Simulation summary

formula, space group, functional, remark, saturation photocurrent per unit area [A/cm²]
Cl3 K2 Na1, P-3m1, "a photodiode's simulation (drift-diffusion, with HSE06's gap and AMSET on r²SCAN's bands)", "for evenly absorbed light, since the calculation absorbs none", 41.7
Ag1 Bi3 O6, P2/m, "a photodiode's simulation (drift-diffusion, with HSE06's gap and carriers and r²SCAN's spectrum)", "for evenly absorbed light, since the calculation absorbs none", 237.1
Au1 Ce1 K1 S3, Cmcm, "a photodiode's simulation (drift-diffusion, with HSE06's gap and AMSET on r²SCAN's bands)", -, 18.7
Li1 Se2 Tb1, R-3m, "a photodiode's simulation (drift-diffusion, with HSE06's gap and AMSET on r²SCAN's bands)", "for evenly absorbed light, since the calculation absorbs none", 4542.1